First-principles data

| Formula | Symmetry | Method | Remark | Result | observed |
|---|---|---|---|---|---|
| monoclinic HfO2 | - | DFT-PBEsol | doubtful | Poisson's ratio (Hill average) 0.280; longitudinal speed of sound in a polycrystal 5.760 km/s | HfO2 (phase not stated): Poisson's ratio = 0.2 |
| NbMo3 | P2/m | DFT (r2SCAN) | - | Poisson's ratio (Hill average) 0.312; longitudinal speed of sound in a polycrystal 6.312 km/s; transverse speed of sound in a polycrystal 3.302 km/s; elastic Debye temperature 435.2 K | - |